Simulation summary

Fe(C3H4N2)(OH)(H2O)4²⁺ (aq) (octahedral, sextet, ligand bound by 1 ring N, protonated at ring N; ligand, in any protonation state: pyrazole) was studied in B3LYP-D4/C-PCM with no outer waters, where its highest harmonic vibrational frequency equals 3815 cm^-1.
[VO(C6H7O7)(OH)(H2O)]⁺(aq) (distorted octahedral, singlet, ligand bound by 1 alcohol O and 2 carboxyl O, protonated at carboxyl O ×3; ligand, in any protonation state: citrate) was studied in B3LYP-D4/C-PCM with no outer waters, where its highest harmonic vibrational frequency equals 3790 cm^-1.
Within B3LYP-D4/C-PCM with no outer waters, [TaOF3(OH)2]2− in water (octahedrally coordinated, singlet spin state) is found to have a highest harmonic vibrational frequency of 3812 cm^-1.
Within B3LYP-D4/C-PCM with no outer waters, [CrCl6]³⁻ in aqueous solution (octahedral coordination, spin quartet) is found to have a highest harmonic vibrational frequency of 264 cm^-1.
aqueous [Si(C7H4O3)(OH)3]⁻ (trigonal bipyramidal, singlet, ligand bound by 1 carboxyl O and 1 phenolic O; ligand, in any protonation state: salicylate) was studied in B3LYP-D4/C-PCM with no outer waters, where its highest harmonic vibrational frequency equals 3827 cm^-1.
[Rh(OH)2(H2O)4]⁺(aq) (octahedrally coordinated, singlet spin state) was studied in B3LYP-D4/C-PCM with no outer waters, where its highest harmonic vibrational frequency equals 3794 cm^-1.
aqueous [Ga(CN)(H2O)5]²⁺ (octahedral, singlet, ligand bound by 1 C; ligand, in any protonation state: cyanide) was studied in B3LYP-D4/C-PCM with no outer waters, where its highest harmonic vibrational frequency equals 3792 cm^-1.
aqueous [Ru(HPO4)(H2O)5]⁺ (octahedral, doublet, ligand bound by 1 phosphoryl O, protonated at phosphoryl O; ligand, in any protonation state: phosphate) was studied in B3LYP-D4/C-PCM with no outer waters, where its highest harmonic vibrational frequency equals 3791 cm^-1.
[Hf(OH)3(H2O)4]⁺(aq) (PBPY-7, singlet) was studied in B3LYP-D4/C-PCM with no outer waters, where its highest harmonic vibrational frequency equals 3850 cm^-1.
[Ge(C6H4O2)(OH)4]2− in water (octahedral, singlet, ligand bound by 2 phenolic O; ligand, in any protonation state: catecholate) was studied in B3LYP-D4/C-PCM with no outer waters, where its highest harmonic vibrational frequency equals 3811 cm^-1.
[Au(OH)(H2O)](aq) (singlet state, linear geometry) was studied in B3LYP-D4/C-PCM with no outer waters, where its highest harmonic vibrational frequency equals 3784 cm^-1.
[SeO4]2− in water (tetrahedral geometry, singlet state) was studied in B3LYP-D4/C-PCM with no outer waters, where its highest harmonic vibrational frequency equals 809 cm^-1.
[FeCl3(OH)]2− in water (tetrahedral, quintet) was studied in B3LYP-D4/C-PCM with no outer waters, where its highest harmonic vibrational frequency equals 3798 cm^-1.
Within B3LYP-D4/C-PCM with no outer waters, aqueous [Pb(OH)3]⁻ (distorted trigonal pyramidal, singlet) is found to have a highest harmonic vibrational frequency of 3791 cm^-1.
the C10H14N2O8²⁻ anion in an aqueous medium (singlet, protonated at amine N ×2; ligand, in any protonation state: ethylenediaminetetraacetate) was studied in B3LYP-D4/C-PCM with no outer waters, where its highest harmonic vibrational frequency equals 3180 cm^-1.
aqueous [TaF6]⁻ (octahedral, singlet) was studied in B3LYP-D4/C-PCM with no outer waters, where its highest harmonic vibrational frequency equals 662 cm^-1.
[CrO2F(OH)](aq) (tetrahedral geometry, singlet state) was studied in B3LYP-D4/C-PCM with no outer waters, where its highest harmonic vibrational frequency equals 3665 cm^-1.
Within B3LYP-D4/C-PCM with no outer waters, aqueous [Zn(C6H4O2)(OH)(H2O)]⁻ (distorted tetrahedral, singlet, ligand bound by 2 phenolic O; ligand, in any protonation state: catecholate) is found to have a highest harmonic vibrational frequency of 3823 cm^-1.
Within B3LYP-D4/C-PCM with no outer waters, Au(C3H4N2)(H2O)3³⁺ (aq) (square planar, singlet, ligand bound by 1 ring N, protonated at ring N; ligand, in any protonation state: imidazole) is found to have a highest harmonic vibrational frequency of 3707 cm^-1.
[Al(HCO3)(OH)(H2O)4]⁺(aq) (octahedral, singlet, ligand bound by 1 O, protonated at O; ligand, in any protonation state: carbonate) was studied in B3LYP-D4/C-PCM with no outer waters, where its highest harmonic vibrational frequency equals 3853 cm^-1.
Within B3LYP-D4/C-PCM with no outer waters, [BaF(OH)(H2O)7](aq) (distorted tricapped trigonal prismatic, singlet) is found to have a highest harmonic vibrational frequency of 3845 cm^-1.
aqueous [Ru(NH3)4(H2O)2]²⁺ (octahedral, singlet) was studied in B3LYP-D4/C-PCM with no outer waters, where its highest harmonic vibrational frequency equals 3814 cm^-1.
Within B3LYP-D4/C-PCM with no outer waters, [Co(C2H3O3)(H2O)4]⁺(aq) (octahedral, quartet, ligand bound by 1 alcohol OH and 1 carboxyl O, protonated at coordinated alcohol O; ligand, in any protonation state: glycolate) is found to have a highest harmonic vibrational frequency of 3828 cm^-1.
aqueous [Zr(C3H4O3)(OH)2(H2O)3] (distorted pentagonal bipyramidal, singlet, ligand bound by 1 alcohol O and 1 carboxyl O; ligand, in any protonation state: L-lactate) was studied in B3LYP-D4/C-PCM with no outer waters, where its highest harmonic vibrational frequency equals 3827 cm^-1.